VCo<sub>7</sub> (Fm-3m), neutral vanadium vacancy, supercell of 32 atoms, under cobalt-rich conditions
functional: r2SCAN
remark: doubtful
formation energy E<sub>f</sub>: 1.4 eV

Pd3Ni3Sn2 (Pmmm), neutral Pd vacancy (next to 6 Ni, 2 Pd and 4 Sn), 32-atom cell
functional: r2SCAN
average outward breathing displacement of the defect's nearest neighbours: -0.041 angstrom
largest displacement magnitude among host-lattice atoms: 0.079 angstrom

potassium chromium disulfide(10-10) surface (P-3m1), 9.3 Å slab
functional: r2SCAN
highest spin magnetic moment among all atomic sites: 3.108 Bohr magnetons

FePt<sub>4</sub>Ni<sub>3</sub>(100) surface (I4/mmm), 5.7 Å slab
functional: r2SCAN
mean nearest-neighbour (NN) spacing: 2.587 angstrom
z<sub>max</sub> − z<sub>min</sub> of the slab's atomic positions: 3.876 angstrom
smallest interatomic separation: 2.559 angstrom